First-principles data

RPBE//r2SCAN+rVV10 run on α-cristobalite SiO2(101) with 4.9 F per nm², etch step (*O)3SiF + CF3(g) → (*O)2SiF• + *OCF3 (CF3• breaking the Si-O back bond, from the O side), 1.63 nm² cell (remark: r2SCAN+rVV10 missed its lab check on barriers; other bonds change too; semilocal DFT tends to lower or remove radicals' barriers) finished: reverse barrier = 2.02 eV